Computed values

formula & symmetry & functional & result \\
\hline
C14H12N2O2 & Pc & r2SCAN+rVV10 & nearest neighbours (H–O) 1.02 Å; nearest neighbours (C–H) 1.08 Å; nearest neighbours (C–O) 1.23 Å; nearest neighbours (C–N) 1.30 Å; nearest neighbours (C–C) 1.38 Å \\
Tl2ZrSi3O9 & P63/m & r2SCAN & nearest neighbours (Si–O) 1.60 Å; nearest neighbours (Zr–O) 2.09 Å; nearest neighbours (Tl–O) 2.89 Å \\
YPdGe2 & Cmcm & r2SCAN & nearest neighbours (Pd–Ge) 2.41 Å; nearest neighbours (Y–Ge) 3.15 Å \\
Rb4NaPu3O8 & C2/m, monoclinic & r2SCAN+U & nearest neighbours (Pu–O) 2.21 Å; nearest neighbours (Na–O) 2.52 Å; nearest neighbours (Rb–O) 2.81 Å \\
La2NiAuZn & P21/m & r2SCAN & nearest neighbours (Ni–Zn) 2.50 Å; nearest neighbours (La–Ni) 2.73 Å; nearest neighbours (Au–Zn) 2.80 Å \\
zirconium(IV) iodide & C2/c, monoclinic & r2SCAN+rVV10 & nearest neighbours (Zr–I) 2.71 Å \\
CaAu3 & Pmmn, orthorhombic & r2SCAN & nearest neighbours (Au–Au) 2.93 Å; nearest neighbours (Ca–Au) 2.96 Å \\
La3AuZn2 & P4/mmm & r2SCAN & nearest neighbours (La–Zn) 3.22 Å; nearest neighbours (La–Au) 3.26 Å \\
Rb3Y2HfS6 & C2/m & r2SCAN+rVV10 & nearest neighbours (Hf–S) 2.60 Å; nearest neighbours (Y–S) 2.75 Å; nearest neighbours (Rb–S) 3.22 Å \\
Ti2V3B6 & Cmmm, orthorhombic & r2SCAN & nearest neighbours (B–B) 1.72 Å; nearest neighbours (V–B) 2.26 Å; nearest neighbours (Ti–B) 2.28 Å \\
LaCuSiN & P4/nmm, tetragonal & r2SCAN & nearest neighbours (Si–N) 1.76 Å; nearest neighbours (Cu–Si) 2.35 Å; nearest neighbours (La–N) 2.46 Å \\
Lu(OH)Se & P21/m, monoclinic & r2SCAN & nearest neighbours (O–H) 0.97 Å; nearest neighbours (Lu–O) 2.30 Å; nearest neighbours (H–Se) 2.74 Å \\
Ba2RhAs & Amm2, orthorhombic & r2SCAN+rVV10 & nearest neighbours (Rh–As) 2.51 Å; nearest neighbours (Ba–Rh) 3.10 Å; nearest neighbours (Ba–As) 3.15 Å \\
TiVMo4 & C2/m, monoclinic & r2SCAN & nearest neighbours (Mo–Mo) 2.65 Å; nearest neighbours (V–Mo) 2.70 Å; nearest neighbours (Ti–Mo) 2.73 Å \\
Ag2MgAlTe4 & I-4 & r2SCAN+rVV10 & nearest neighbours (Al–Te) 2.62 Å; nearest neighbours (Ag–Te) 2.75 Å; nearest neighbours (Mg–Te) 2.78 Å \\
Cu2Zn5Ga12 & C2/m, monoclinic & r2SCAN & nearest neighbours (Ga–Ga) 2.50 Å; nearest neighbours (Zn–Ga) 2.50 Å; nearest neighbours (Cu–Ga) 2.54 Å \\